Simulation summary

orthorhombic Ni3PtCo4 in Pmma, neutral point defect Pt_{Co} (site 1 of 2), 32 atoms per supercell; N12; N(E) within ~0.4 eV of EF 1.252 states/eV per atom; spin polarization near the Fermi level -69.42 %; net spin magnetization integrated over the cell 33.96 μB; max. atomic spin moment ms 1.675 μB
rhombohedral Zr2Al4C5 in R-3m; HISS; N(E) within ~0.4 eV of EF 0.095 states/eV per atom
monoclinic Pd10ScLaGe4 in C2/m; optB88-vdW; N(E) within ~0.4 eV of EF 0.477 states/eV per atom
tetragonal SnCuCa in P4/nmm, point defect Ni_{Cu}, on 1 of 8 sublattice sites; DFT (LDA); N(E) within ~0.4 eV of EF 0.528 states/eV per atom
orthorhombic Pd3NaGe2 in Imma; HSE03; N(E) within ~0.4 eV of EF 0.195 states/eV per atom
rhombohedral Ta3HfC3 in R3m, point defect W_{Ta} (site 3 of 3), on 1 of 12 sublattice sites; BEEF-vdW; N(E) within ~0.4 eV of EF 0.387 states/eV per atom
rhombohedral AlCuCaBa in R3m, neutral point defect v_{Al}, 28 atoms per supercell; hybrid DFT (HSE06); N(E) within ~0.4 eV of EF 0.749 states/eV per atom
orthorhombic Pt2Mo in Cmcm, neutral point defect O_{i}, 36 atoms per supercell; DFT (PBEsol); N(E) within ~0.4 eV of EF 0.593 states/eV per atom
monoclinic TiNb3Hf3C7 in Cm, neutral point defect v_{Hf} (site 1 of 3), 42 atoms per supercell; DFT (r2SCAN); N(E) within ~0.4 eV of EF 0.268 states/eV per atom
Ti4CuAl5 in P3m1, Zn substituting for Al (site 4 of 5), 1 in 20; hybrid DFT (HSE06); N(E) within ~0.4 eV of EF 0.499 states/eV per atom
tetragonal In2Pd in I4/mcm, neutral point defect Pd_{i}, 24 atoms per supercell; optB88-vdW; N(E) within ~0.4 eV of EF 0.409 states/eV per atom
fluorite-type In2Pt, point defect Fe_{In}, on 1 of 16 sublattice sites; hybrid DFT (HSE06); N(E) within ~0.4 eV of EF 0.384 states/eV per atom; spin polarization near the Fermi level -11.73 %; max. atomic spin moment ms 3.709 μB